Calculated properties

crystal; space group; method; HSE06-calculated average altermagnetic (AM) splitting of opposite-spin bands [eV]
Sr2MnInO5; Ima2; a test of r2SCAN+U's magnetic order (no splitting calculated); 0.000